Calculations on the band of the symmetric C-H stretch of CH3 bonded to O (one mode per cell) at the reacting site after the step MeOH → OMe* + H* (MeOH dissociates at a bond to H) on Ru(0001), with a quarter layer of O in hcp hollows (2×2) (computational cell 1.0 nm² in area) with rev-vdW-DF2 (remark: such values missed their lab check in r2SCAN+rVV10; the product may have lower forms) yield a harmonic vibrational wavenumber ν̃ of 2928 cm⁻¹.
With PBEsol, we obtain for the band of the free N-H stretch of hydrogen-bonded NH2 bonded to Hf and Si (one mode per cell) at the reacting site after the step N-H* + Hf(NMe2)4 → N-Hf(NMe2)3* + HNMe2 on β-Si3N4(10-10) with NH2 and NH coverages of 4.5 and 4.5 nm⁻² (computational cell 1.3 nm² in area) (remark: such values missed their lab check in r2SCAN+rVV10; the product may have lower forms) a harmonic vibrational wavenumber ν̃ of 3370 cm⁻¹.
Calculations on the band of the Si-O stretch of O bonded to three La and Si (mixed with the symmetric N-C stretch of CH3 bonded to N; the higher in wavenumber of 2 such; one mode per cell) at the reacting site after the step SiMe3(NMe2) → SiMe3* + NMe2* on clean (0001) facet of hexagonal La2O3 (computational cell 1.2 nm² in area) with r2SCAN+rVV10 (remark: such values missed their lab check in r2SCAN+rVV10; the product may have lower forms) yield a harmonic vibrational wavenumber ν̃ of 896 cm⁻¹ and a ν̃_harm with H replaced by ²H of 871 cm⁻¹.
With r2SCAN+rVV10, we obtain for the band of the C-H stretch of CH bonded to two C and Co (the lower in wavenumber of 2 such; 2 modes per cell) at the reacting site after the step CoCp(CO)2 → Co(C5H5)(CO)* + CO* on pristine Mo(110) (computational cell 1.1 nm² in area) (remark: such values missed their lab check in r2SCAN+rVV10; the product may have lower forms) an intensity-weighted ⟨ν̃_harm⟩ of 3156 cm⁻¹, an anharmonic wavenumber ν̃_anh (Morse approximation) of 3023 cm⁻¹ and a ν̃_harm with H replaced by ²H of 2336 cm⁻¹.
Calculations on the band of the bend of OH bonded to Si (mixed with the Si-O stretch of OH bonded to Si; motion of the slab's own bonds; 3 modes per cell) at the reacting site before the step O-H* + Si(nPr)(OMe)3 → O-Si(OMe)3* + C3H8 on α-cristobalite SiO2(101) with 4.9 single silanols per nm² (1.6 nm² cell) with PBEsol (remark: such values missed their lab check in r2SCAN+rVV10) yield an intensity-weighted ⟨ν̃_harm⟩ of 991 cm⁻¹.
Calculations on a complex of aluminum incorporated on the zinc sublattice and indium incorporated on the zinc sublattice in ZnSe (zinc selenide) (charge 0, Cs symmetry, local vibrational mode: the 2nd highest of 3) with HSE06 at r2SCAN's lattice yield an ω_harm (64-site cell, 1 k-point) of 336 cm⁻¹.
Calculations on C on As's site next to S on As's site in zinc-blende GaAs (F-43m) (charge 0, Cs symmetry, local vibrational mode: the highest of 3, mainly a stretch of Ga-C) with RPBE at r2SCAN's lattice yield an ω_harm (64-site cell, 1 k-point) of 572 cm⁻¹.
With HSE06 at r2SCAN's lattice, we obtain for N on O's site next to N on O's site in bixbyite In2O3 (Ia-3) (charge +1, C2 symmetry, local vibrational mode: the only one, mainly a stretch of N-N) (remark: its lab check passed, but had no case like this) an ω_harm of 1075 cm⁻¹.